First-principles data

Calculations on orthorhombic ScGe₂ (010) on an orthorhombic Zn₂SnO₄ (001) [spinel (100)] substrate with r²SCAN+rVV10 yield a shortest distance across of 1.91 Å and an interface dipole of -0.901 eV.

Calculations on Sn₄Hf₅ [P6₃/mcm] with r²SCAN yield a formation energy of -0.44 eV per atom.

With r²SCAN+rVV10 with HSE06 band edges, we obtain for the rhombohedral NaErS₂ (0001)/tetragonal PbClF (001) interface, coincidence cell 2 (remark: 4f levels left out) a valence offset (film less substrate) of 3.87 eV and a conduction offset (film less substrate) of 2.72 eV.

Calculations on triclinic Fe₃Al₂Si₃ (001) on a rhombohedral ZnPdF₆ (12-32) substrate with r²SCAN+rVV10 yield a work of separation of 5.13 J/m², a shortest distance across of 1.67 Å and an interface dipole of -3.50 eV.

With r²SCAN+rVV10, we obtain for hexagonal WS₂ (0001) on a hexagonal Na₃Sb (0001) substrate a work of separation of 0.370 J/m², a shortest distance across of 3.00 Å and an interface dipole of 1.29 eV.

With r²SCAN+rVV10 with HSE06 band edges, we obtain for the monoclinic HfO₂ (111)/tetragonal AlInAs₂ (100) [zincblende (110)] interface a valence offset (film less substrate) of -3.61 eV and a conduction offset (film less substrate) of 0.657 eV.

Calculations on tetragonal Sn (110) on a cubic HoRh (111) substrate with r²SCAN+rVV10 yield a work of separation of 3.11 J/m², a shortest distance across of 2.62 Å and a contact potential of 0.542 eV.

Calculations on beta-FeSi₂ with r²SCAN yield a formation energy of -0.28 eV per atom. Experiment gives it a formation enthalpy of -0.269 eV/atom (298 K).

With r²SCAN+rVV10, we obtain for orthorhombic LaYO₃ (100) on a cubic CdS (110) substrate a work of separation of 1.16 J/m², a shortest distance across of 2.17 Å and an interface dipole of -0.738 eV.

With r²SCAN+rVV10 with HSE06 band edges, we obtain for Fm-3m K2Te(110) on Fd-3m MgAl2O4(110) a valence offset (film less substrate) of 1.98 eV and a conduction offset (film less substrate) of -2.51 eV.

With r²SCAN, we obtain for L12 Cu3Au [Pm-3m] a density of 12.36 g/cm³, an energy above competing phases of -10 meV/atom, a cohesive energy of 3.82 eV/atom and a states at Fermi level of 0.26 per eV per atom.

With a dielectric-dependent hybrid + spin-orbit coupling, we obtain for a β-(AlₓGa₁₋ₓ)₂O₃ (x = 0.375)/β-AlInₓGa₁₋ₓO₃ (x = 0.25) heterostructure (substrate: β-Al₀.₇₅Ga₁.₂₅O₃(−201)) (remark: this method failed a lab check: barrier for holes) a hole barrier from the first layer into the second of -0.121 eV.

Calculations on tetragonal AgAlS₂ (110) on a trigonal BaMg₂As₂ (0001) substrate with r²SCAN+rVV10 yield a work of separation of 0.901 J/m², a shortest distance across of 2.39 Å and an interface dipole of 1.52 eV.

With r²SCAN+rVV10, we obtain for cubic Cr (110) on a cubic MgSc₂S₄ (110) substrate a shortest distance across of 2.31 Å and an interface dipole of 0.559 eV.

With r²SCAN+rVV10, we obtain for tetragonal SnO (001) on an orthorhombic SrHfO₃ (101) substrate, coincidence cell 2 a work of separation of 0.477 J/m², a shortest distance across of 3.18 Å and an interface dipole of 0.128 eV.

With r²SCAN+rVV10 with HSE06 band edges, we obtain for a bilayer with MgAl₂S₄ on top of HfSeS (remark: this method failed a lab check: barrier for holes) a hole barrier from the lower sheet into the upper of -0.208 eV.

Calculations on Nb5Se4 [I4/m] with r²SCAN yield a bulk modulus of 122 GPa.

With r²SCAN+rVV10, we obtain for Pnma Ir2Si(001) on Fm-3m Al(100) a work of separation of 3.96 J/m², a shortest distance across of 2.39 Å and a contact potential of 0.837 eV.

With r²SCAN+rVV10 with HSE06 band edges, we obtain for the cubic ScNiSb (100)/orthorhombic PbZrO₃ (001) interface a valence offset (film less substrate) of 3.47 eV and a conduction offset (film less substrate) of 0.297 eV.

With r²SCAN+rVV10, we obtain for F-43m InP(110) on F-43m InSb(110) a work of separation of 0.645 J/m², a shortest distance across of 2.55 Å and an interface dipole of 0.308 eV.

With r²SCAN+rVV10, we obtain for Nb (110) in contact with rhombohedral perovskite-type LaAlO₃ (10−14) a spacing of 1.50 Å.

With r²SCAN+rVV10 with HSE06 band edges, we obtain for Fd-3m Si(111) on R-3c Al6Ge5(11-20) a valence offset (film less substrate) of -0.269 eV and a conduction offset (film less substrate) of 0.0397 eV.

With r²SCAN+rVV10, we obtain for rhombohedral BiFeO₃ (11-20) on a cubic MgAl₂O₄ (110) substrate a work of separation of 2.84 J/m², a shortest distance across of 1.81 Å and an interface dipole of 0.164 eV.

With r²SCAN+rVV10, we obtain for trigonal ZrTe₂ (0001) on a tetragonal CoPt (101) substrate a work of separation of 1.12 J/m², a shortest distance across of 2.57 Å and a contact potential of -0.0350 eV.